DFT results

## Mg2RhZr (F-43m, no. 216), neutral magnesium monovacancy (next to 4 Mg and 4 Zr), 32-atom cell, from the pure elements
HSE results
remark: doubtful: it includes the strain energy of another functional's geometry
defect formation energy: -1.62 eV

## GaIn9Mg2 (P4/mmm, no. 123)
mBEEF results
average DOS within approximately ±0.4 eV of the Fermi level: 0.401 states/eV per atom